First-principles data

According to r2SCAN-D4 geometry with van der Waals radii, Mg(pyrazine)2GeF6 has a largest free sphere diameter D$_{f}$ of 3.53 Å.
According to VASP (PBE-D3), Zn(fluoropyrazine)2SiF6 at −1.5% strain has a largest free sphere diameter D$_{f}$ of 3.10 Å, a binding energy of CO$_{2}$ of 51.4 kJ mol⁻¹, a binding energy of C$_{2}$H$_{2}$ of 57.6 kJ mol⁻¹ and a magnitude of the Xe adsorption energy of 31.9 kJ mol⁻¹.